- transition state for the oxidative addition reaction RhCl3 + GeH4 → RhH(GeH3)Cl3 in the gas phase, singlet reaction channel: ωB97X-D3(BJ) bond-breaking Ge···H distance 1.74 angstrom, order of the breaking germanium-hydrogen bond from Mayer analysis 0.34, length of the forming Rh–Ge bond 2.69 angstrom, Mayer bond index for the forming Rh-Ge bond 0.37, length of the forming Rh–H bond 1.59 angstrom, Mayer bond index for the forming Rh-H bond 0.61
- the first transition state in the aqueous cleavage of the Ge-H bond of GeH2(SiH3)-H (a cluster model of SiGe) by NH2O⁻, 3 further explicit waters, etchant at 1 mol/L, associative path; at this point: Ge-O forms: B3LYP-D4/C-PCM Ge–H distance to the leaving group 1.596 angstrom, magnitude of the unstable-mode frequency 48 cm^-1, length of the forming Ge–O bond 2.536 angstrom, angle between the forming bond and the leaving-group bond 178 degrees